{"compound": "bare Cu(111) as against amorphous Al2O3 with 7.2 × 10¹⁴ OH/cm²", "system": "initial uptake of tetraisopropoxohafnium with no inhibitor, precursor gas at 10 Pa", "method": "transition-state theory on rev-vdW-DF2//r2SCAN+rVV10 (no better than guessing on published processes)", "remark": "this method missed its lab check on sticking probabilities; first steps on ideal surfaces, not a film's selectivity; one patch of a glass that a learned potential made; the limits are for a further step that takes 1 s or no time; the slab has a lower form; this approach missed its lab check on selectivity; uptake on Al2O3 may be too high; uptake on Cu(111) may be too high", "lower limit of log10 of the uptake rate on Cu(111) over that on Al2O3 (150 °C)": -2.8, "lower limit of log10 of the uptake rate on Cu(111) over that on Al2O3 (250 °C)": -3.8, "lower limit of log10 of the uptake rate on Cu(111) over that on Al2O3 (350 °C)": -4.4, "upper limit of log10 of the uptake rate on Cu(111) over that on Al2O3 (150 °C)": 0.0, "upper limit of log10 of the uptake rate on Cu(111) over that on Al2O3 (250 °C)": -0.7, "upper limit of log10 of the uptake rate on Cu(111) over that on Al2O3 (350 °C)": -1.7}